Calculated properties

| Crystal | Symmetry | Case | Functional | Remark | Calculated band gap narrowing [eV] | Valence band edge relative to the perfect crystal's [eV] | Conduction band edge relative to the perfect crystal's [eV] |
|---|---|---|---|---|---|---|---|
| SiC | P6₃mc | Holt-type inversion boundary lying in the (101̄0) plane, after sliding sideways from the ideal structure, repeated every 30 Å | TASK on r2SCAN geometries | not checked against measurements; a shift away from the gap comes only from the repetition | 0.760 | 0.768 | 0.007 |